Calculated properties

formula & space group & theory & result \\
\hline
C12H14N2O3S & P-1 & r²SCAN+rVV10 & C 2p electron count per atom (filled states) 2.7; C 2p-band center vs. VBM (occupied states) -5.32 eV; H 1s electron count per atom (filled states) 0.7; H 1s-band center vs. VBM (occupied states) -5.92 eV; O 2p electron count per atom (filled states) 4.4; O 2p-band center vs. VBM (occupied states) -4.14 eV \\
GaPtMnCr & F-43m & r2SCAN & Js 0.20 T; degree of spin polarisation at the Fermi energy -54 % \\
MoCrNiRu & Pmmm & r2SCAN & width of the hyperbolic frequency range 0.00 eV; ⟨ε2^inter⟩ (800–2500 nm) 73 \\
Ba4PdPt & C2/c & r²SCAN+rVV10 & net spin moment μS from a spin-orbit calculation 0.42 μB per formula unit \\